Computed values

compound	symmetry	case	method	remark	electron affinity [eV]	lab value
AlInCu2O4	P-3m1	(10-10) face, 5.3 Å thick film	GGA-PBEsol	-	4.33	-
In2Sc3N5	Immm	(010) face, 4.6 Å thick film	GGA-PBEsol	-	2.57	-
SiGe	R-3m	(10-10) surface, 5.7 Å film, hydrogen-capped	GGA-PBEsol	-	3.35	-
In2SeS	R3m	sheet, 1 layer	r²SCAN+D3(BJ)	doubtful	4.41	-
AlBN2	P3m1	(11-20) face, 5.7 Å thick film	GGA-PBE	-	2.75	-
ZnYPO	R-3m	(11-20) face, 3.8 Å thick film	GGA-PBEsol	-	2.96	-
ZnCd3Se4	P3m1	(11-20) face, 8.4 Å thick film	GGA-PBEsol	-	4.20	-
GeSiO4	P21	(001) face, 7.1 Å thick film	HSE06@PBE	-	4.92	-
beta-Ga2Se3	-	(010) face, 11.7 Å thick film	PBE+D3(BJ)	-	3.97	-
BiSb3SeTe5	Cm	(010) face, 8.5 Å thick film	GGA-PBEsol	-	4.06	-
Al5P4As	I-4	(100) face, 17.4 Å thick film	GGA-PBEsol	-	4.70	-
TiHf2S6	C2/m	two-dimensional (2D) nanosheet, thickness 1 layer	HSE	-	5.27	-
Bi4Sb2Te9	-	two-dimensional (2D) nanosheet	HSE	-	4.36	-
WZ AlAs	-	(11-20) face, 8.0 Å thick film	RPBE+D3	-	3.73	AlAs (F-43m): electron affinity = 3.5 eV (approximate value)
ZnCdTe2	R3m	(11-20) face, 4.4 Å thick film	PBE0@PBE	-	2.58	-
Zn5S3Se2	R3m	(11-20) face, 7.7 Å thick film	GGA-PBE	-	3.36	-
Ga3P2As	P3m1	(11-20) face, 5.9 Å thick film	GGA-PBE	-	4.82	-
Ag2Tl2AsCl	Pmn21	(100) surface, 6.9 Å film	GGA-PBEsol	-	3.71	-
In3P2Sb	I-4m2	(100) surface, 6.5 Å film	PW91	-	4.60	-
α-InCuSe2	-	(110) face, 10.2 Å thick film	GGA-PBEsol	-	4.48	InCuSe2 (chalcopyrite, I-42d): electron affinity = 4.58 eV (300 K)
chalcopyrite MgSiN2	-	(110) face, 4.9 Å thick film	PBE0@PBE	-	2.30	-
Ga3AlP3As	Cm	(010) surface, 5.9 Å film	GGA-PBEsol	-	4.94	-
CdGeBr6	R3	two-dimensional (2D) nanosheet, 3-layer stack	PBE+D3	doubtful	5.41	-
InKTe2	I4/mcm	(101) face, 11.1 Å thick film	GGA-PBEsol	-	3.55	-
GaS	R-3m	two-dimensional (2D) nanosheet, thickness 1 layer	HSE06@PBE	-	3.23	-
PbSnSTe	Cm	(010) face, 6.6 Å thick film	GGA-PBE	-	3.98	-
zinc-blende ZnTe	-	(110) face, 10.9 Å thick film	GGA-PBE	-	3.56	ZnTe (cubic, F-43m): electron affinity = 3.5 eV
ZrHfO4	-	thin film exposing the (010) face, film thickness ca. 7 Å, Miller indices {100} in the underlying tetragonal lattice, Se substitution at the outermost O positions	revTPSS	-	4.26	-
In6Te3SeS2	-	two-dimensional (2D) nanosheet	PBE0@PBE	doubtful	3.63	-
1T-HfSe2	-	two-dimensional (2D) nanosheet, 5-layer stack	LDA	-	5.40	-
BSbO4	I-4	(100) face, 7.2 Å thick film	LDA	-	4.11	-
BiSbSe2Te	R-3m	two-dimensional (2D) nanosheet, 3-layer stack	HSE	doubtful	4.79	-